formula, symmetry, system, functional, remark, result
an isolated pair of neutral Se and Re atoms, -, "lowest electronic state found, spin-unrestricted", scalar-relativistic r2SCAN, -, difference between the numbers of majority- and minority-spin electrons at 0.8 Å 1; difference between the numbers of majority- and minority-spin electrons at 0.9 Å 1; difference between the numbers of majority- and minority-spin electrons at 1 Å 1; difference between the numbers of majority- and minority-spin electrons at 1.1 Å 1; difference between the numbers of majority- and minority-spin electrons at 1.2 Å 1; difference between the numbers of majority- and minority-spin electrons at 1.3 Å 1
vacant O site near the junction of Al2O3 with the (001) surface of Si, -, "0.2 Å into the amorphous Al2O3 from interface 1, the upper (001) face of Si against Al2O3, total charge 0, reaction: among the atoms of the O vacancy + H2, a step that breaks Si-Si, Al-O, O-Al, O-Al and H-H and forms Si-H, Si-H, Si-H and Al-H", r2SCAN+rVV10, one path at one site in one model; not checked against measurements, "ΔEIS vs. neutral site + H2(g) 0.13 eV; FS energy referenced to the separated reactants, neutral site and gas-phase H2 0.68 eV"
interstitial H near the interface of amorphous HfO2 on amorphous In3GaZn2O8, -, "5.6 Å into the amorphous HfO2 from interface 2, bonded to 1 Hf + 1 O at charge +1, bonded to 2 Hf at charge -1", r2SCAN meta-GGA, one site in one model; shallow levels aren't counted, stable charge q between the valence and conduction band edges of a-In3GaZn2O8 1 e
bare monoclinic WO3(001) substrate, -, "ordered monolayer of the alcohol C12H26O (R-OH → RO* + H*, R = dodecyl, H* on a surface anion)", BEEF-vdW on rev-vdW-DF2 geometries, "this kind of calculation missed its lab check; at one density or more, protons moved, so the layer isn't quite the equation's product", grafting density that minimizes the energy per molecule (candidates 1.84 and 3.69) 3.69 molecules/nm²
gaseous GaMe2(NMe2), -, name: (dimethylamido)dimethylgallium, r2SCAN-D4//ωB97X-D3(BJ), this method's mean absolute error is over its lab check's limit, ionization energy without geometry relaxation 7.69 eV
surface reaction SiF2CH3* → SiFCH3* + F* on the Si-terminated PtSi(011) surface (axes b < a < c), -, -, harmonic transition-state theory on r2SCAN+rVV10//rev-vdW-DF2, the same calculation in rev-vdW-DF2 missed its lab check on barriers, decadic logarithm of the forward rate coefficient in s⁻¹ at 200 °C 5.5; decadic logarithm of the forward rate coefficient in s⁻¹ at 300 °C 6.7; decadic logarithm of the forward rate coefficient in s⁻¹ at 400 °C 7.5; log10 of the reverse reaction rate per site in s⁻¹ at unit coverages and 300 °C 5.4
gaseous AlMeBr2, -, name: dibromo(methyl)aluminium, ωB97M-V//ωB97X-D3(BJ), -, ionization energy without geometry relaxation 10.60 eV; adiabatic ionization potential 10.00 eV
ordered Sc0.125Al0.875N, Cm, "C substitutional on N (CN), ordered alloy, site 4b, coordination 3 Al + 1 Sc, mean host bond length 1.91 Å", G0W0 from r2SCAN + r2SCAN relaxation energies, a charge may not be stable; an unsure finite-size correction; the carriers may be the host's own; the host's gap may be too narrow; not converged with the cell's size; not checked against measurements, ε(5+/4+) − Ev 0.41 eV
"W_Si in MoSi2(112) (tetragonal phase, Si termination, depth 4.4 Å)", -, -, RPBE on rescaled rev-vdW-DF2 geometries, the same calculation in rev-vdW-DF2 missed its lab check on pure metals, W-for-Si substitution energy vs. solid tungsten and silicon 2.43 eV
In2O3 in the amorphous state, -, "In atom (bonded to 6 O and 1 H; to 7 O without the defect; 2.03 Å from the defect) at interstitial H (charge -1; as H on metal; nearest metals In at 1.9 Å, In at 2.0 Å, In at 2.8 Å, In at 2.8 Å and In at 3.3 Å)", HSE06 on r2SCAN geometries, "such values missed their lab check, which had only other elements; a learned potential made the glass; usually not the lowest form at this charge", C_Q(¹¹⁵In) -135 MHz
TiCl4 adsorbate on the silicon-terminated (111) face of TiSi2 in the C54 structure, -, -, rev-vdW-DF2, this method missed its lab check on binding energies, "harmonic ΔG_ads at 200 °C, 10 Pa 0.47 eV; harmonic ΔG_ads at 300 °C, 10 Pa 0.72 eV; harmonic ΔG_ads at 400 °C, 10 Pa 0.96 eV"
α-quartz SiO2, P3_221, "Br substitutional on O (BrO), net spin moment: 0 μB for charge +1, 1 μB for charge 0", HISS, one vibration describes it poorly; such values missed their lab check, "S (q = +1, from the q = 0 geometry) 63; effective phonon energy ħΩ in charge state +1, along the +1/0 configuration coordinate 50 meV; effective phonon energy ħΩ in charge state 0, along the +1/0 configuration coordinate 48 meV; luminescence band width at 0 K for capture of a hole by the defect with charge 0 0.70 eV"